Calculated properties

Compound & Space group & Functional & Remark & Enthalpy of formation [eV atom⁻¹] \\
\hline
PrAuSn & No. 194 & PET-OMat-S (machine-learned potential) & - & -0.79 \\
NbWSe$_4$ & No. 187 & r2SCAN meta-GGA & doubtful: it includes the strain energy of another functional's geometry & -0.77 \\
HgCd4Te5 & I-4 & PET-OMat-S (machine-learned potential) & - & -0.40 \\
trigonal ordered HgS$_{0.25}$Se$_{0.25}$Te$_{0.5}$ & P3m1 & DFT (PBE) & - & -0.13 \\
HfZr$_3$S$_8$ & No. 25 & DFT (PBE) & - & -1.34 \\
CdZn$_3$S$_2$Se$_2$ & No. 160 & r2SCAN+D3(BJ) & - & -0.87 \\
HfTiS$_4$ & No. 11 & r2SCAN meta-GGA & - & -1.56 \\
AgGeF$_6$ & No. 2 & SevenNet-l3i5 (machine-learned potential) & - & -1.97 \\
Ba2SrTi3O9 & Amm2 & PW91 & doubtful: it includes the strain energy of another functional's geometry & -3.14 \\
SnSiO$_3$ & No. 38 & DFT (PBEsol) & doubtful: it includes the strain energy of another functional's geometry & -1.26 \\
Mo1 Nb1 P4 Ta2 & Pmm2 & PET-OMAD-S (machine-learned potential) & - & -0.97 \\
Ge$_{13}$Si$_3$ & No. 8 & PET-OMat-S (machine-learned potential) & - & 0.01 \\
Fe2Pt3MnNi2 & Pmm2 & DFT (PBEsol) & not the ground state & -0.15 \\
Si2CGe & R3m & r2SCAN+D3(BJ) & doubtful: it includes the strain energy of another functional's geometry & 0.31 \\
Pb2ZrHfO6 & P4/mmm & DFT (PBE) & doubtful: it includes the strain energy of another functional's geometry & -2.50 \\
ZrTi$_2$N$_3$ & No. 71 & MACE-MPA-0 (machine-learned potential) & - & -1.71 \\
Zr$_3$Co$_2$Al & No. 227 & DFT (PBE) & - & -0.38 \\
zirconium orthogermanate & No. 13 & DFT (PBE) & - & -2.40 \\
Ga4NPAs2 & R3m & DFT (PBEsol) & - & -0.18 \\
TiMo$_3$C$_4$ & No. 12 & DFT (PBE) & doubtful: it includes the strain energy of another functional's geometry & -0.20 \\
antiperovskite CdCNi3 & Pm-3m & r2SCAN+rVV10 & doubtful: it includes the strain energy of another functional's geometry & 0.00 \\
Hf$_3$Ta$_2$ & No. 156 & DFT-LDA & doubtful: it includes the strain energy of another functional's geometry & 0.21 \\
Co$_2$Ni$_3$CuAl$_6$ & No. 8 & r2SCAN+rVV10 & doubtful: it includes the strain energy of another functional's geometry & -0.54 \\
HfTaSi & No. 46 & DFT (PBEsol) & - & -0.69 \\
fluorite-type PtGa2 & Fm-3m & DFT (PBEsol) & - & -0.56 \\
SrZnSn$_2$O$_6$ & No. 146 & DFT (PBEsol) & - & -1.91 \\
TiVC2 & R-3m & WC & doubtful: it includes the strain energy of another functional's geometry & -0.77 \\
calcium trisulfide & No. 25 & PBE+D3(BJ) & - & -1.02 \\
Pb$_7$S$_2$Se$_5$ & No. 166 & MACE-MPA-0 (machine-learned potential) & - & -0.57 \\
AlBN2 & P-6m2 & PBE+D3(BJ) & doubtful & -0.42 \\
Fe2Co3Pt & Cmmm & MACE-MPA-0 (machine-learned potential) & - & -0.02 \\
LaInO3 & Pm-3m & optB88-vdW & doubtful: it includes the strain energy of another functional's geometry & -2.48 \\